Simulation summary

Bi$_2$O$_2$Se (103)/Bi$_2$TeO$_6$ (111) heterojunction | r2SCAN+rVV10 with HSE06 band edges | valence-band offset (Bi$_2$O$_2$Se minus Bi$_2$TeO$_6$) 1.64 eV | conduction-band offset (Bi$_2$O$_2$Se minus Bi$_2$TeO$_6$) -0.375 eV
InSe (0001) (P6$_3$/mmc)/La$_2$O$_2$S (0001) heterojunction | r2SCAN+rVV10 with HSE06 band edges | valence-band offset (InSe minus La$_2$O$_2$S) -0.201 eV | conduction-band offset (InSe minus La$_2$O$_2$S) -3.16 eV
MnF$_2$ (100)/trigonal SiO$_2$ (10$\bar{1}$1) heterojunction, fit 2 | r2SCAN+rVV10 with HSE06 band edges | valence-band offset (MnF$_2$ minus SiO$_2$) 2.31 eV | conduction-band offset (MnF$_2$ minus SiO$_2$) -0.741 eV
Fm-3m SrF2(110) on P21/c Ca3WO6(001), fit 3 | r2SCAN+rVV10 with HSE06 band edges | valence-band offset (SrF$_2$ minus Ca$_3$WO$_6$) -2.96 eV | conduction-band offset (SrF$_2$ minus Ca$_3$WO$_6$) 1.49 eV
MgCl$_2$ (0001)/GaPO$_4$ (0001) heterojunction | r2SCAN+rVV10 with HSE06 band edges | valence-band offset (MgCl$_2$ minus GaPO$_4$) -0.669 eV | conduction-band offset (MgCl$_2$ minus GaPO$_4$) -0.380 eV
ZnGeN$_2$ (010)/AlGaN$_2$ (100) [wurtzite (11-20)] heterojunction | r2SCAN+rVV10 with HSE06 band edges | valence-band offset (ZnGeN$_2$ minus AlGaN$_2$) 0.438 eV | conduction-band offset (ZnGeN$_2$ minus AlGaN$_2$) -0.686 eV
NdRhO$_3$ (100)/polar orthorhombic ZrO$_2$ (100) heterojunction | r2SCAN+rVV10 with HSE06 band edges (remark: 4f levels left out) | valence-band offset (NdRhO$_3$ minus ZrO$_2$) 1.76 eV | conduction-band offset (NdRhO$_3$ minus ZrO$_2$) -1.47 eV
SrGa$_4$O$_7$ (100)/hexagonal MoS$_2$ (0001) heterojunction | r2SCAN+rVV10 with HSE06 band edges | valence-band offset (SrGa$_4$O$_7$ minus MoS$_2$) -1.95 eV | conduction-band offset (SrGa$_4$O$_7$ minus MoS$_2$) 0.980 eV
RbCl (110)/InP (110) heterojunction | r2SCAN+rVV10 with HSE06 band edges | valence-band offset (RbCl minus InP) -3.01 eV | conduction-band offset (RbCl minus InP) 1.90 eV
PbS (100)/Cu$_2$ZnGeTe$_4$ (001) heterojunction | r2SCAN+rVV10 with HSE06 band edges | valence-band offset (PbS minus Cu$_2$ZnGeTe$_4$) -0.207 eV | conduction-band offset (PbS minus Cu$_2$ZnGeTe$_4$) -0.153 eV
SnO$_2$ (110)/CsHgF$_3$ (110) heterojunction, fit 4 | r2SCAN+rVV10 with HSE06 band edges | valence-band offset (SnO$_2$ minus CsHgF$_3$) -1.22 eV | conduction-band offset (SnO$_2$ minus CsHgF$_3$) -0.697 eV
MgO (100)/Ba$_3$In$_2$O$_6$ (001) heterojunction | r2SCAN+rVV10 with HSE06 band edges | valence-band offset (MgO minus Ba$_3$In$_2$O$_6$) 0.102 eV | conduction-band offset (MgO minus Ba$_3$In$_2$O$_6$) 4.68 eV
InSe (0001) (P$\bar{6}$m2)/RbLuS$_2$ (0001) heterojunction | r2SCAN+rVV10 with HSE06 band edges | valence-band offset (InSe minus RbLuS$_2$) -1.29 eV | conduction-band offset (InSe minus RbLuS$_2$) -3.42 eV
cubic ZnS (111)A/ε-GaSe (0001) heterojunction | r2SCAN+rVV10 with HSE06 band edges | valence-band offset (ZnS minus GaSe) 0.105 eV | conduction-band offset (ZnS minus GaSe) 1.73 eV
HgF$_2$ (111)/rhombohedral Al$_2$O$_3$ (0001) heterojunction | r2SCAN+rVV10 with HSE06 band edges | valence-band offset (HgF$_2$ minus Al$_2$O$_3$) -0.402 eV | conduction-band offset (HgF$_2$ minus Al$_2$O$_3$) -6.11 eV
BaF$_2$ (111)/YCuS$_2$ (001) heterojunction, fit 2 | r2SCAN+rVV10 with HSE06 band edges | valence-band offset (BaF$_2$ minus YCuS$_2$) -3.12 eV | conduction-band offset (BaF$_2$ minus YCuS$_2$) 3.07 eV
I-42d CuGaSe2(110) on Fd-3m Si(110) | r2SCAN+rVV10 with HSE06 band edges | valence-band offset (CuGaSe$_2$ minus Si) -0.345 eV | conduction-band offset (CuGaSe$_2$ minus Si) -0.0966 eV
SrCl$_2$ (110)/ScAlO$_3$ (100) heterojunction | r2SCAN+rVV10 with HSE06 band edges | valence-band offset (SrCl$_2$ minus ScAlO$_3$) 0.0491 eV | conduction-band offset (SrCl$_2$ minus ScAlO$_3$) 0.161 eV
SrF$_2$ (110)/BeF$_2$ (10$\bar{1}$1) heterojunction | r2SCAN+rVV10 with HSE06 band edges | valence-band offset (SrF$_2$ minus BeF$_2$) 2.73 eV | conduction-band offset (SrF$_2$ minus BeF$_2$) 0.734 eV
SiO$_2$ (101) (P4$_3$2$_1$2)/SiGe (110) heterojunction | r2SCAN+rVV10 with HSE06 band edges | valence-band offset (SiO$_2$ minus SiGe) -4.20 eV | conduction-band offset (SiO$_2$ minus SiGe) 2.38 eV
P63mc ZnO(11-20) on P21 HfZrO4(10-2) [ferroelectric hafnia (210)] | r2SCAN+rVV10 with HSE06 band edges | valence-band offset (ZnO minus HfZrO$_4$) 0.678 eV | conduction-band offset (ZnO minus HfZrO$_4$) -2.52 eV
SiGe (110)/ilmenite-type CaSnO$_3$ (10$\bar{1}$4) heterojunction | r2SCAN+rVV10 with HSE06 band edges | valence-band offset (SiGe minus CaSnO$_3$) 3.85 eV | conduction-band offset (SiGe minus CaSnO$_3$) 0.0523 eV
Ag$_2$O$_3$ (010)/Bi$_4$Ge$_3$O$_{12}$ (100) heterojunction | r2SCAN+rVV10 with HSE06 band edges | valence-band offset (Ag$_2$O$_3$ minus Bi$_4$Ge$_3$O$_{12}$) 0.227 eV | conduction-band offset (Ag$_2$O$_3$ minus Bi$_4$Ge$_3$O$_{12}$) -2.65 eV
LiF (100)/CaS (100) heterojunction | r2SCAN+rVV10 with HSE06 band edges | valence-band offset (LiF minus CaS) -5.01 eV | conduction-band offset (LiF minus CaS) 3.44 eV
MgO (100)/CdSnP$_2$ (100) heterojunction | r2SCAN+rVV10 with HSE06 band edges | valence-band offset (MgO minus CdSnP$_2$) -1.01 eV | conduction-band offset (MgO minus CdSnP$_2$) 4.49 eV
MgO (100)/MgAl$_2$O$_4$ (100) heterojunction | r2SCAN+rVV10 with HSE06 band edges | valence-band offset (MgO minus MgAl$_2$O$_4$) 1.92 eV | conduction-band offset (MgO minus MgAl$_2$O$_4$) 1.34 eV
MgSiN$_2$ (010)/CuInSe$_2$ (101) heterojunction | r2SCAN+rVV10 with HSE06 band edges | valence-band offset (MgSiN$_2$ minus CuInSe$_2$) -1.41 eV | conduction-band offset (MgSiN$_2$ minus CuInSe$_2$) 3.44 eV
BeF$_2$ (10$\bar{1}$0)/Ca$_2$GeO$_4$ (100) heterojunction | r2SCAN+rVV10 with HSE06 band edges | valence-band offset (BeF$_2$ minus Ca$_2$GeO$_4$) -3.50 eV | conduction-band offset (BeF$_2$ minus Ca$_2$GeO$_4$) 2.11 eV
AlN (11$\bar{2}$0)/Y$_2$MoO$_6$ (010) heterojunction | r2SCAN+rVV10 with HSE06 band edges | valence-band offset (AlN minus Y$_2$MoO$_6$) 0.607 eV | conduction-band offset (AlN minus Y$_2$MoO$_6$) 2.92 eV
CdO (100)/ScAlN$_2$ (010) [wurtzite (10-10)] heterojunction | r2SCAN+rVV10 with HSE06 band edges | valence-band offset (CdO minus ScAlN$_2$) -0.914 eV | conduction-band offset (CdO minus ScAlN$_2$) -4.25 eV
LaGaO$_3$ (110)/CsICl$_2$ (01$\bar{1}$2) heterojunction | r2SCAN+rVV10 with HSE06 band edges | valence-band offset (LaGaO$_3$ minus CsICl$_2$) -0.349 eV | conduction-band offset (LaGaO$_3$ minus CsICl$_2$) 1.95 eV
WO$_3$ (001)/CaWO$_4$ (001) heterojunction | r2SCAN+rVV10 with HSE06 band edges | valence-band offset (WO$_3$ minus CaWO$_4$) -0.750 eV | conduction-band offset (WO$_3$ minus CaWO$_4$) -4.67 eV